Compound  Symmetry  Case  Functional  Result
Ba4CaTe5  I4/mmm  +2.4% biaxial strain in the (110) plane  rev-vdW-DF2  theoretical energy gap 1.44 eV
TaNi5  Cmmm, No. 65  -  MS-B86bl  N(E) within ~0.2 eV of E_F 0.869 states/eV per atom
NH4At  Imm2, No. 44  under biaxial strain of +2% in the (001) plane  GGA-PBEsol  volume 17.2 Å^3/atom
Cu2Zn3O5  R3m, No. 160  -  SevenNet-0 (machine-learned potential)  B_0 127 GPa
Cs2AgAuCd2Se4  C2/m, No. 12  -  r2SCAN+D3(BJ)-ATM  ⟨ε_∞⟩ 5.030; directionally averaged long-wavelength refractive index 2.243
In2GaAlSe4  C2  -  GGA-PBEsol  volume 26.8 Å^3/atom
KNaCdTe2  I-4m2, No. 119  cell parameters taken from KNaHgTe2  evGW0@r2SCAN  theoretical energy gap 2.08 eV
SrCo2Al9  P6/mmm, No. 191  -  GGA-PBEsol  e-ph resistivity at 300 K (I ∥ ab) 17.07 μΩ·cm; ρ_ph(300 K) along c 8.751 μΩ·cm; total EPC strength λ 0.128; electron MFP at 300 K 25.86 nm